First-principles data

When Ir₂CoCr₉ (#71) is calculated with DFT (PBEsol), the average distance between Co and its 14 nearest neighbours is 2.618 angstrom.
We ran DFT (r2SCAN) on CoRhNi4Al8 (P2/m) and found that its average distance between Co and its 14 nearest neighbours is 2.618 angstrom and its average distance between Rh and its 14 nearest neighbours is 2.651 angstrom.
When Rh₃CoTiMg₃ (#24) is calculated with DFT (r2SCAN), the average distance between Co and its 14 nearest neighbours is 2.812 angstrom.